DFT results

Within DFT (r2SCAN), an O atom (bonded to 2 Ga and 1 Zn; to 1 In, 1 Ga and 1 Zn without the defect; 2.57 Å from the defect) at an O vacancy holding one H (charge -1; as H on metal; the missing O was bonded to 2 In, 1 Ga and 1 Zn; nearest metals Zn at 1.8 Å, In at 1.8 Å, Ga at 1.9 Å, In at 2.7 Å and Ga at 3.3 Å) in InGaZnO4 quenched into the amorphous state at 270 K ps⁻¹ (remark: not checked against measurements; a learned potential made the glass; it may ionize in a larger cell; metals trap two of the electrons, and in HSE06 such forms are almost never as stable as charge +1; includes a lasting rearrangement of the glass; without the cell's charged background, about 0.2 eV higher per unit of positive charge; with the core hole its sign may differ) is found to have an initial-state chemical shift of the O 1s binding energy from its mean in the defect-free film of -0.03 eV and a change in the atom's initial-state O 1s binding energy on introducing the defect of 0.53 eV.